Simulation summary

As measured, unstrained GaGeMn (Cu2Sb type, P4/nmm) has an ordered moment of 1.66 μB (for Mn, M(I) site). According to LDA+SOC, GaGeMn (P4/nmm) (ε_[100] = -1.6%, uniaxial) has an electronic DOS in a window of about ±0.2 eV centered on the Fermi energy of 0.726 states/eV per atom, a largest atomic spin magnetic moment of 2.032 μ_B and a largest absolute orbital contribution to an atom's magnetic moment of 0.029 μ_B.

According to MACE-MPA-0 (machine-learned potential), PSN (P4/mmm) has a cell volume per atom of 14 A^3/atom.

At the v2-sregTM level, Os2SnTi (Fm-3m) shows an electronic DOS in a window of about ±0.2 eV centered on the Fermi energy of 0.034 states/eV per atom.

According to PET-MAD-S 1.6 (machine-learned potential), Ag2HgSe4Si (I-42m) ([110], [001] shear strain component = +4.5%) has a total energy per atom referenced to zero strain of 3.187 meV/atom and a shear stress of 0.830 GPa.

At the DFT-HSE06 level, Ag2CaGe2 (I4/mmm) (under uniaxial strain of +2% in the [110] direction, other dimensions fixed) shows a lowest zone-centre optic mode frequency (negative when imaginary) of 58.99 1/cm.

At the DFT-HSE06 level, TiTa2V3N6 (P3m1) shows an electronic DOS in a window of about ±0.4 eV centered on the Fermi energy of 0.202 states/eV per atom.

At the DFT-HSE06 level, Br6InK2Tl3 (C2) (+1.5% biaxial strain in (001), no Poisson relaxation) shows a computed smallest direct gap of 3.374 eV.

According to DFT-PBEsol, CdSb2Sr2 (Cmc21) (ε_[001] = -1%, uniaxial) (remark: without LO-TO splitting) has an ω_max(Γ) of 156 1/cm.

At the DFT-HSE06 level, Al2AuNi (R3m) shows a cell volume per atom of 15 A^3/atom.

At the HSE06+BSE level, aluminum orthovanadate (F-43m) shows a binding energy E_b of the lowest-energy direct exciton of 2.844 eV and an energy of the lowest optically active exciton of 2.806 eV.

At the DFT-PBEsol level, indium(III) antimonide-I (ε_[110] = +2.4%, uniaxial) shows a total energy per atom referenced to zero strain of 2.911 meV/atom and an axial stress under uniaxial loading (tensile positive) of 1.296 GPa.

According to mTASK, AlO3PSr3 (P63/mmc) has an average electron effective mass of 0.34 m₀.

According to TPSS, AsCdScSe (R3m) has a cell volume per atom of 29 A^3/atom.

At the MACE-MPA-0+D3(BJ) (machine-learned potential) level, Co4P4S3Se (R3) ((10-10) in-plane biaxial strain of -1.2%) shows a cell volume per atom of 13 A^3/atom.

According to HISS, Ag2BaMgZn (Imm2) has an electronic DOS in a window of about ±0.2 eV centered on the Fermi energy of 0.411 states/eV per atom.

At the HSE12s level, Mo3N4V (P-3m1) shows a computed energy gap of 0.0 eV.